| formula | symmetry | system | method | remark | result | experiment |
|---|---|---|---|---|---|---|
| monoclinic NdS2 | P21/c | at a temperature of 600 K | r2SCAN | - | lattice thermal conductivity (κl) along [100] 1.5 W/(m·K); κph ∥ b 1.7 W/(m·K); lattice part of the thermal conductivity along c 1.6 W/(m·K) | - |
| α-BeI2 | Ibam | at 600 K | r²SCAN+rVV10 | - | lattice thermal conductivity 0.71 W/(m·K); kL (no isotope scattering) 0.71 W/(m·K); polycrystalline lattice thermal conductivity (100 nm grain size) 0.67 W/(m·K); lattice thermal diffusivity αL 0.60 mm²/s; heat capacity at constant volume (Cv) 1.18 MJ/(m³ K); anharmonic phonon line width in % of frequency (heat-capacity-weighted average) 7.0 | - |
| trigonal Nb3SeBr7 | P3m1 | at a temperature of 300 K | r²SCAN+rVV10 | - | lattice thermal conductivity 4.0 W/(m·K); kL (no isotope scattering) 4.0 W/(m·K); polycrystalline lattice thermal conductivity (100 nm grain size) 2.5 W/(m·K); lattice thermal diffusivity αL 2.6 mm²/s; heat capacity at constant volume (Cv) 1.52 MJ/(m³ K); anharmonic phonon line width in % of frequency (heat-capacity-weighted average) 0.93 | - |
| wurtzite AlAs | P63mc | at 300 K | r2SCAN | - | lattice thermal conductivity 86 W/(m·K); kL (no isotope scattering) 86 W/(m·K); polycrystalline lattice thermal conductivity (100 nm grain size) 25 W/(m·K); lattice thermal diffusivity αL 54 mm²/s; heat capacity at constant volume (Cv) 1.59 MJ/(m³ K); anharmonic phonon line width in % of frequency (heat-capacity-weighted average) 0.29 | AlAs (F-43m): thermal conductivity 84 W/(m K) (bulk, approximate value) |
| painite (CaAl9ZrO15(BO3)) | - | at a temperature of 600 K | r2SCAN | - | lattice thermal conductivity 3.9 W/(m·K); kL (no isotope scattering) 3.9 W/(m·K); polycrystalline lattice thermal conductivity (100 nm grain size) 3.5 W/(m·K); lattice thermal diffusivity αL 0.99 mm²/s; heat capacity at constant volume (Cv) 3.91 MJ/(m³ K); anharmonic phonon line width in % of frequency (heat-capacity-weighted average) 2.8 | - |
| monoclinic SrSc2Si3O10 | P21/m | at a temperature of 600 K | r2SCAN | - | lattice thermal conductivity (κl) along [100] 3.2 W/(m·K); κph ∥ b 2.7 W/(m·K); lattice part of the thermal conductivity along c 3.1 W/(m·K) | - |
| trigonal BaMg5As4 | P-3m1 | at a temperature of 300 K | r2SCAN | - | lattice thermal conductivity (κl) along [100] 1.4 W/(m·K); κph ∥ b 1.4 W/(m·K); lattice part of the thermal conductivity along c 1.3 W/(m·K) | - |
| orthorhombic EuH2 | Pnma | at a temperature of 300 K | r2SCAN | - | lattice thermal conductivity 8.2 W/(m·K); kL (no isotope scattering) 8.4 W/(m·K); polycrystalline lattice thermal conductivity (100 nm grain size) 5.5 W/(m·K); lattice thermal diffusivity αL 4.9 mm²/s; heat capacity at constant volume (Cv) 1.69 MJ/(m³ K); anharmonic phonon line width in % of frequency (heat-capacity-weighted average) 3.8 | - |
| orthorhombic Cs4Ni3F10 | Cmce | at a temperature of 300 K | r²SCAN+U | - | lattice thermal conductivity 0.99 W/(m·K); kL (no isotope scattering) 0.99 W/(m·K); polycrystalline lattice thermal conductivity (100 nm grain size) 0.87 W/(m·K); lattice thermal diffusivity αL 0.48 mm²/s; heat capacity at constant volume (Cv) 2.08 MJ/(m³ K); anharmonic phonon line width in % of frequency (heat-capacity-weighted average) 4.6 | - |
| monoclinic MnP2O6 | C2/c | at a temperature of 300 K | r²SCAN+U | - | lattice thermal conductivity 4.1 W/(m·K); kL (no isotope scattering) 4.1 W/(m·K); polycrystalline lattice thermal conductivity (100 nm grain size) 3.5 W/(m·K); lattice thermal diffusivity αL 1.9 mm²/s; heat capacity at constant volume (Cv) 2.18 MJ/(m³ K); anharmonic phonon line width in % of frequency (heat-capacity-weighted average) 2.4 | - |
| tetragonal ordered Mg0.5Zn0.5S | P-4m2 | at a temperature of 600 K | r2SCAN | - | lattice thermal conductivity (κl) along [100] 8.4 W/(m·K); κph ∥ b 8.4 W/(m·K); lattice part of the thermal conductivity along c 6.6 W/(m·K) | - |
| tetragonal HfZrSi2O8 | I-4m2 | at a temperature of 600 K | r2SCAN | - | lattice thermal conductivity (κl) along [100] 8.0 W/(m·K); κph ∥ b 8.0 W/(m·K); lattice part of the thermal conductivity along c 8.7 W/(m·K) | - |
| orthorhombic NaFePO4 | Pnma | at a temperature of 300 K | r²SCAN+U | - | lattice thermal conductivity 3.4 W/(m·K); kL (no isotope scattering) 3.5 W/(m·K); polycrystalline lattice thermal conductivity (100 nm grain size) 2.9 W/(m·K); lattice thermal diffusivity αL 1.4 mm²/s; heat capacity at constant volume (Cv) 2.54 MJ/(m³ K); anharmonic phonon line width in % of frequency (heat-capacity-weighted average) 2.6 | - |
| tetragonal NdBi2O4Br | P4/mmm | at a temperature of 300 K | r2SCAN | - | lattice thermal conductivity 6.2 W/(m·K); kL (no isotope scattering) 6.2 W/(m·K); polycrystalline lattice thermal conductivity (100 nm grain size) 4.4 W/(m·K); lattice thermal diffusivity αL 3.1 mm²/s; heat capacity at constant volume (Cv) 1.97 MJ/(m³ K); anharmonic phonon line width in % of frequency (heat-capacity-weighted average) 2.9 | - |
| triclinic ordered Hf0.25Zr0.75O2 | P-1 | at a temperature of 600 K | r2SCAN | - | lattice thermal conductivity 4.5 W/(m·K); kL (no isotope scattering) 4.5 W/(m·K); polycrystalline lattice thermal conductivity (100 nm grain size) 3.7 W/(m·K); lattice thermal diffusivity αL 1.4 mm²/s; heat capacity at constant volume (Cv) 3.26 MJ/(m³ K); anharmonic phonon line width in % of frequency (heat-capacity-weighted average) 3.6 | - |
| CuPt-ordered Ga0.5Al0.5As | - | at a temperature of 300 K | r2SCAN | - | lattice thermal conductivity 44 W/(m·K); kL (no isotope scattering) 45 W/(m·K); polycrystalline lattice thermal conductivity (100 nm grain size) 17 W/(m·K); lattice thermal diffusivity αL 27 mm²/s; heat capacity at constant volume (Cv) 1.64 MJ/(m³ K); anharmonic phonon line width in % of frequency (heat-capacity-weighted average) 0.31 | Ga0.5Al0.5As (alloy, F-43m): thermal conductivity 11 W/(m K) (alloy) |
| MgZn2S3 | Imm2 | at 300 K | r2SCAN | - | lattice thermal conductivity 17 W/(m·K); kL (no isotope scattering) 18 W/(m·K); polycrystalline lattice thermal conductivity (100 nm grain size) 6.6 W/(m·K); lattice thermal diffusivity αL 9.5 mm²/s; heat capacity at constant volume (Cv) 1.80 MJ/(m³ K); anharmonic phonon line width in % of frequency (heat-capacity-weighted average) 1.4 | - |
| orthorhombic GaTaO4 | Pna21 | at a temperature of 300 K | r2SCAN | - | lattice thermal conductivity 4.3 W/(m·K); kL (no isotope scattering) 4.3 W/(m·K); polycrystalline lattice thermal conductivity (100 nm grain size) 3.1 W/(m·K); lattice thermal diffusivity αL 1.5 mm²/s; heat capacity at constant volume (Cv) 2.89 MJ/(m³ K); anharmonic phonon line width in % of frequency (heat-capacity-weighted average) 2.4 | - |
| Na6WP4 | P63mc | at 600 K | r2SCAN | - | lattice thermal conductivity (κl) along [100] 1.0 W/(m·K); κph ∥ b 1.0 W/(m·K); lattice part of the thermal conductivity along c 1.2 W/(m·K) | - |
| rhombohedral ZnGeAsP | R3m | at a temperature of 300 K | r2SCAN | metallic, and in good metals electrons carry most of the heat; the lattice part leaves out scattering by electrons, so may be too high | lattice thermal conductivity 22 W/(m·K); kL (no isotope scattering) 23 W/(m·K); polycrystalline lattice thermal conductivity (100 nm grain size) 9.4 W/(m·K); lattice thermal diffusivity αL 12 mm²/s; heat capacity at constant volume (Cv) 1.76 MJ/(m³ K); anharmonic phonon line width in % of frequency (heat-capacity-weighted average) 0.64 | - |
| cubic ZnBe3Te4 | P-43m | at a temperature of 300 K | r2SCAN | - | lattice thermal conductivity 24 W/(m·K); kL (no isotope scattering) 28 W/(m·K); polycrystalline lattice thermal conductivity (100 nm grain size) 9.9 W/(m·K); lattice thermal diffusivity αL 16 mm²/s; heat capacity at constant volume (Cv) 1.50 MJ/(m³ K); anharmonic phonon line width in % of frequency (heat-capacity-weighted average) 0.46 | - |
| VSbO4 | I41md | at 600 K | r2SCAN | - | lattice thermal conductivity (κl) along [100] 12 W/(m·K); κph ∥ b 12 W/(m·K); lattice part of the thermal conductivity along c 15 W/(m·K) | - |
| KLi3B4O8 | R-3 | at 300 K | r2SCAN | - | lattice thermal conductivity (κl) along [100] 2.2 W/(m·K); κph ∥ b 2.2 W/(m·K); lattice part of the thermal conductivity along c 2.1 W/(m·K) | - |
| orthorhombic NiGaAlO4 | Imma | at a temperature of 300 K | r²SCAN+U | - | lattice thermal conductivity 39 W/(m·K); kL (no isotope scattering) 40 W/(m·K); polycrystalline lattice thermal conductivity (100 nm grain size) 16 W/(m·K); lattice thermal diffusivity αL 13 mm²/s; heat capacity at constant volume (Cv) 3.04 MJ/(m³ K); anharmonic phonon line width in % of frequency (heat-capacity-weighted average) 0.73 | - |